Calculated properties

At the phonons at Γ and the response to a field (r²SCAN) level, MgSb2O4 [P42/mbc] (temperature: 900, bands: hse06, carriers: holes, doping: 19) shows a static permittivity, as AMSET was given it of 9.1 and a polar phonon's effective energy of 52 meV.